Calculated properties

r2SCAN gives Ag-doped Σ5 (210)[001] symmetric tilt grain boundary of bcc Mo (1 solute atom per 0.89 nm²) (remark: not checked against measurements) a surface segregation energy from a substitutional site in bulk Mo, solute at its most stable site on either fracture surface (negative if bound) of -2.71 eV.